spinel Mg2VO4, Ta replacing Mg (Ta_Mg), substitution level 1/8 by mBEEF (remark: doubtful: it includes the strain energy of another functional's geometry) → substitution energy E_sub 0.31 eV
ZrRuI6 (P31m, trigonal), Y replacing Zr (YZr), substitution level 1/6 by r2SCAN+rVV10 (remark: doubtful: it includes the strain energy of another functional's geometry) → substitution energy E_sub -0.70 eV
cubic spinel ZnGa2O4, Rh replacing Zn (RhZn), substitution level 1/4 by PET-OMat-S (machine-learned potential) → substitution energy E_sub 4.46 eV
PtAg3 (Pm-3m, cubic), Ni replacing Ag (NiAg), substitution level 1/24 by HSE06 hybrid DFT → substitution energy E_sub 0.02 eV
PdAuSn4 (P4/mmm, tetragonal), Sb replacing Sn (SbSn), substitution level 1/16 by SevenNet-l3i5 (machine-learned potential) → substitution energy E_sub 0.22 eV
WMo2Se2Te4 (P3m1, trigonal), P replacing Te (PTe) (site 2 of 4), substitution level 1/28 by PET-OMat-S (machine-learned potential) (remark: doubtful: it includes the strain energy of another functional's geometry) → substitution energy E_sub 0.24 eV
Zn3Si3WO12 (R3, rhombohedral), Hg replacing Zn (HgZn), substitution level 1/6 by HSE06 hybrid DFT → substitution energy E_sub 2.75 eV
MgCu2SiS2Se2 (Fmm2, orthorhombic), Ga replacing Si (GaSi), substitution level 1/4 by DFT (PBEsol) → substitution energy E_sub 0.15 eV
Fe2TlS2 (I4/mmm, tetragonal), Co replacing Fe (CoFe), substitution level 1/10 by r2SCAN meta-GGA → substitution energy E_sub -0.16 eV
MgSnPAs (I212121, orthorhombic), Bi replacing Sn (BiSn), substitution level 1/8 by PET-OMAD-S (machine-learned potential) → substitution energy E_sub 1.15 eV
RhSbSe (P213, cubic), Pb replacing Sb (PbSb), substitution level 1/16 by MS0 (remark: doubtful: it includes the strain energy of another functional's geometry) → substitution energy E_sub 1.38 eV
Ge3Se2Te (P21/m, monoclinic), S replacing Te (STe), substitution level 1/8 by r2SCAN meta-GGA (remark: doubtful: it includes the strain energy of another functional's geometry) → substitution energy E_sub -0.48 eV
W2Ru3Ir3 (P-6m2), Ta substituting for W (site 1 of 2), 1 in 6 by r2SCAN+rVV10 (remark: doubtful: it includes the strain energy of another functional's geometry) → substitution energy E_sub -0.84 eV
Ca2TaPt3Ge4 (C222, orthorhombic), Al replacing Ge (AlGe) (site 3 of 3), substitution level 1/12 by r2SCAN+SOC (remark: doubtful: it includes the strain energy of another functional's geometry) → substitution energy E_sub 0.59 eV
In2HgTe2 (P-1, triclinic), Pb replacing In (PbIn) (next to 2 Hg and 4 Te), substitution level 1/12 by r2SCAN meta-GGA → substitution energy E_sub 0.04 eV
CsCeCdSe3 (Cmcm, orthorhombic), Ba replacing Cs (BaCs), substitution level 1/6 by SevenNet-0 (machine-learned potential) → substitution energy E_sub -0.76 eV
CaSb (P-62m, hexagonal), Si replacing Sb (SiSb) (site 2 of 2), substitution level 1/18 by HSE06 hybrid DFT (remark: doubtful: the cell isn't fully relaxed) → substitution energy E_sub 1.83 eV
ordered Sr0.125Ca0.875 (Fm-3m, cubic), La replacing Sr (LaSr), substitution level 1/4 by MACE-MPA-0 (machine-learned potential) → substitution energy E_sub 0.26 eV
hexagonal GeSb4Te7, Al replacing Sb (AlSb) (site 2 of 2), substitution level 1/16 by r2SCAN+rVV10 → substitution energy E_sub -0.66 eV
ZrPtIn5 (P4/mmm), Pb substituting for In (11-fold site), 1 in 20 by PET-MAD-S 1.6 (machine-learned potential) → substitution energy E_sub 0.87 eV
In3Ga2P5 (C2), Ge substituting for P (site 1 of 3), 1 in 15 by HSE06 hybrid DFT (remark: doubtful: it includes the strain energy of another functional's geometry) → substitution energy E_sub 2.04 eV
Mg7Ga4 (P-6m2), Si substituting for Ga (11-fold site), 1 in 12 by PET-OMat-S (machine-learned potential) → substitution energy E_sub 0.21 eV
Ba2ZnBi2 (C2/c, monoclinic), In replacing Zn (InZn), substitution level 1/6 by HSE06 hybrid DFT → substitution energy E_sub 0.61 eV
La3Sn4Bi (I4/mcm, tetragonal), Mg replacing Sn (MgSn), substitution level 1/16 by optPBE-vdW (remark: doubtful: it includes the strain energy of another functional's geometry) → substitution energy E_sub 0.28 eV